Computed values

With r2SCAN+D3(BJ), we obtain for W2NbTaS4Se4 (Pm) (superlattice period 1 + 1) an average bond length from Ta to its 6 closest atoms of 2.510 angstrom and an average bond length from Nb to its 6 closest atoms of 2.515 angstrom.

Calculations on NbTaAsP (Pmm2) (superlattice period 2 + 2) with DFT-PBEsol yield an average bond length from Ta to its 6 closest atoms of 2.563 angstrom.

With DFT-r2SCAN, we obtain for NbTaNa2O6 (Pmm2) (superlattice period 1 + 1) an average bond length from Ta to its 6 closest atoms of 1.983 angstrom.